Computed values

In experiments on CaSnO3 (orthorhombic perovskite), the band gap is 4.4 eV. G₀W₀@r2SCAN gives post-perovskite calcium tin oxide a computed G0W0 band gap of 4.99 eV.